crystal; space group; system; functional; remark; result
In3Al2AsSb4; R3m; -1.5% (0001) biaxial strain, out-of-plane dimension fixed; BEEF-vdW; without LO-TO splitting; highest Γ-point phonon frequency 341 cm-1
L12 Pt3Ag; Pm-3m; ε = +1.6% along [001], all other strain components zero; LDA; without LO-TO splitting; highest Γ-point phonon frequency 208 cm-1
Ta2Nb2As5P3; P1; -; SevenNet-0 (machine-learned potential); -; bulk modulus 136 GPa
Mg5S2Te3; I-4m2; -; r²SCAN; without LO-TO splitting; highest Γ-point phonon frequency 329 cm-1
La2O; P4/mmm; -; PBEsol; -; E_f -1.94 eV/atom
Ag2HgSiS3Se; Cm; -; SOGGA; -; frequency of the lowest Γ-point optical mode (negative values denote imaginary frequencies) 17.60 cm-1
AgAl5; C2/m; at the lattice parameters of NiAl5; PBEsol; doubtful; free-carrier plasma energy averaged over all directions 9.063 eV
Ruddlesden-Popper Ba2SnO4; I4/mmm; +3% uniaxial strain along [100]; GW (G0W0 from HSE06); -; calculated E_g^dir 5.236 eV
HgZn2S2Se; Imm2; -; SevenNet-l3i5 (machine-learned potential); -; average volume per atom 23.3 Å³ per atom
NaLiSeO4; I-4; -; PBEsol; -; "frequency of the lowest Γ-point optical mode (negative values denote imaginary frequencies) 117.2 cm-1; direction-averaged optical dielectric constant 2.351; mean long-wavelength refractive index 1.533; n_e − n_o 0.011"
MoIr5; Cmmm; -; HSE06; without LO-TO splitting; highest Γ-point phonon frequency 239 cm-1
CaSr3S4; P4/mmm; -; PBEsol; -; elastic-constant Debye temperature T_D 358.5 K
Cs2NaAlBr6; Fm-3m; -; TM; doubtful; hole conductivity effective mass (directional harmonic mean) 1.198 m₀
SrHgAsH; P3m1; -; M08-HX; -; calculated E_g^dir 3.195 eV
BaPdZn2In; Imm2; at a pressure of 2 GPa; r²SCAN; -; density of electronic states g(E) within roughly 0.2 eV on either side of the Fermi level 0.496 states/eV per atom
Cs2AuI; Fm-3m; -; WC; -; calculated E_g^dir 3.026 eV